First-principles data

compound & system & theory & remark & result \\
\hline
Mo(OH)* + H* → Mo* + H2O* on Mo(110) & - & harmonic transition-state theory on rev-vdW-DF2 & this method missed its lab check on barriers; the saddle is only one stage's, and another may be higher; DFT didn't follow the whole path & common logarithm of the rate constant of the forward reaction in s⁻¹ per site, at 200 °C and unit coverages -1.1; common logarithm of the rate constant of the forward reaction in s⁻¹ per site, at 300 °C and unit coverages 1.5; common logarithm of the rate constant of the forward reaction in s⁻¹ per site, at 400 °C and unit coverages 3.3; log10 of the reverse reaction rate per site in s⁻¹ at unit coverages and 300 °C 10.5 \\
reaction Ru(dmbd)(CO)3* + O* → Ru(CH3C(CH)C(CH2)CH3)(CO)3* + OH* on Ru(10-11) & dmbd: 2,3-dimethylbutadiene & harmonic transition-state theory on rev-vdW-DF2 & this method missed its lab check on barriers & common logarithm of the rate constant of the forward reaction in s⁻¹ per site, at 200 °C and unit coverages -2.1; common logarithm of the rate constant of the forward reaction in s⁻¹ per site, at 300 °C and unit coverages 0.7; common logarithm of the rate constant of the forward reaction in s⁻¹ per site, at 400 °C and unit coverages 2.6; log10 of the reverse reaction rate per site in s⁻¹ at unit coverages and 300 °C -0.9 \\
PH2(a) → PH(a) + H(a) on the Rh(211) facet & - & harmonic transition-state theory on r2SCAN+rVV10//rev-vdW-DF2 & the same calculation in rev-vdW-DF2 missed its lab check on barriers; no saddle, as the path falls straight to the products; the slab's lower magnetic state isn't used & log10(kf/s⁻¹) at 200 °C 13.0; log10(kf/s⁻¹) at 300 °C 13.1; log10(kf/s⁻¹) at 400 °C 13.1; log10 of the reverse reaction rate per site in s⁻¹ at unit coverages and 300 °C -1.3 \\
reaction Ir(EtCp)* + H* → Ir* + EtCpH* on Ir(111) & EtCpH: 1-ethylcyclopentadiene & harmonic transition-state theory on rev-vdW-DF2 & this method missed its lab check on barriers; the path may rise further; only an estimate, as no saddle converged & common logarithm of the rate constant of the forward reaction in s⁻¹ per site, at 200 °C and unit coverages -9.4; common logarithm of the rate constant of the forward reaction in s⁻¹ per site, at 300 °C and unit coverages -6.0; common logarithm of the rate constant of the forward reaction in s⁻¹ per site, at 400 °C and unit coverages -3.6; log10 of the reverse reaction rate per site in s⁻¹ at unit coverages and 300 °C 5.8 \\